First-principles data

We ran TM on Ca2PtRhSi2 in P21/m and found that its theoretical band gap is 0.00 eV. When VCr2Pt8 in Immm is calculated with LDA, the theoretical band gap is 0.00 eV. We ran HSE06 on a (100)-oriented surface of NiAl2 in I4/mmm (8.0 Å film) and found that its theoretical band gap is 0.00 eV. We ran HSE06 on a (11-20)-oriented surface of SnGe4S2Se3 in R3m (7.8 Å film) (remark: doubtful: the cells may differ in a second way, such as a distortion that only some of them made, so their differences needn't come from the stated change) and found that its theoretical band gap is 1.31 eV.